Calculated properties

At the HSEsol level, KCaBiCl6 [#163] shows a formation energy of -1.83 eV per atom. At the DFT-r2SCAN level, Ba3GaN [#62] shows a formation energy of -0.43 eV per atom. According to optB86b-vdW, Sr2Pt [#166] has a formation energy of -0.63 eV per atom. According to DFT-r2SCAN, RuRh [#164] has a formation energy of -0.01 eV per atom. According to HSEsol, Ba15CuSn8Te24 [P1] has a formation energy of -1.29 eV per atom. According to DFT-r2SCAN, cadmium(II) sulfide (CdS) [#180] has a formation energy of -0.72 eV per atom. In the lab, CdS (greenockite, P63mc) shows a formation enthalpy of -161.9 kJ/mol (298.15 K). According to DFT-r2SCAN, La3RuSn2 [Pnma] has a formation energy of -0.73 eV per atom. According to r2SCAN+rVV10, Mg2CdZn2Te5 [C2] has a formation energy of -0.72 eV per atom.